First-principles data

When one molecule of HCl on a suspended single-layer h-BN nanosheet with a V_6 pore (one hexagon removed) whose 6 edge atoms are each decorated with one H is calculated with RPBE-D3(0) on r²SCAN+rVV10 geometries (remark: r2SCAN+rVV10 missed its lab check on the few such cases measured; partly strain, at r2SCAN+rVV10's lattice constant), the energy of the penetration transition state with respect to the free gas is 1.61 eV and the E_a for membrane permeation (from the physisorbed state) is 1.89 eV.

We ran rev-vdW-DF2 on r²SCAN+rVV10 geometries on one Cl2 molecule on free-standing graphene with a 10-atom vacancy cluster (two fused rings) edged by 8 C-H groups (one H per rim carbon) (remark: r2SCAN+rVV10 missed its lab check on the few such cases measured; Cl comes free of the sheet; one such state, which may not be the lowest) and found that its energy relative to the free gas (dissociated) is -1.03 eV.